Pb6SeTe5 [C2/m], +2.4% (100) biaxial strain by PBE => electron band mass 0.14 mₑ
Hf2SrBaO6 [Amm2], +2% (001) biaxial strain by LDA => electron band mass 0.45 mₑ
Cs2AgTaS4 [Fddd], +1.5% uniaxial strain along [100] by AM05 => electron band mass 2.73 mₑ
ordered W0.5Mo0.5Se2, freestanding sheet, in-plane strain: -0.8%, biaxial by optB86b-vdW => electron band mass 0.52 mₑ
NbBiLi2O6 [R3] by revPBE => electron band mass 1.03 mₑ
Rb2TeCl3Br3 [R3m] by PBE (remark: doubtful) => electron band mass 0.53 mₑ
ordered Si0.5Ge2.5N4 [Pm] by PBE => electron band mass 0.27 mₑ
willemite-II trisilicon tetranitride, +3% [001] uniaxial strain by PBE (remark: doubtful) => electron band mass 0.80 mₑ; vs measured: Si3N4 (amorphous): electron mass 0.5 m_e (film, approximate value)
cubic perovskite lead metastannate by PBEsol => electron band mass 0.22 mₑ
Al4SiO8 [C2/m], at 1.5 GPa by revTPSS => electron band mass 0.39 mₑ
PbCsClBr2 [P4/mmm] by MS2 => electron band mass 0.19 mₑ
ordered In0.25Ga0.75P [R3m], +2.4% (11-20) biaxial strain by PBE => electron band mass 0.08 mₑ
H2CdGeO4 [Pm], -1% (001) biaxial strain by r²SCAN => electron band mass 0.28 mₑ
Al3B5N8 [Pmm2] by rev-vdW-DF2 => electron band mass 0.67 mₑ
HfZrPb2O6 [R3m], +1.6% [0001] uniaxial strain, lateral dimensions fixed by LDA => electron band mass 0.34 mₑ
CsCl-type potassium bromide by optB86b-vdW => electron band mass 0.33 mₑ; vs measured: KBr (Fm-3m): electron mass 0.7 m_e (polaron mass, cyclotron resonance)
lead zirconate titanate 50/50 [P4/mmm] by r²SCAN (remark: doubtful) => electron band mass 0.82 mₑ
NbBiBa2O6 [Pmm2] by PBEsol (remark: doubtful) => electron band mass 2.92 mₑ
GaAl5P6 [Cm], -2.4% uniaxial strain along [010] by PBEsol => electron band mass 0.33 mₑ
ordered Mg0.5Zn0.5Cl2 [C2/m], +1.6% (100) biaxial strain by LDA => electron band mass 0.42 mₑ
AlIn3Cu4O8 [P2/m] by PBEsol => electron band mass 0.50 mₑ
Cd2Zn2SeTe3 [C2] by PBE => electron band mass 0.08 mₑ
Sc2Zn3O6 [R3m], same cell size and shape as Zn3In2O6 by PBEsol => electron band mass 0.30 mₑ
ordered Mg0.75Zn0.25S [C2/m] by LDA => electron band mass 0.31 mₑ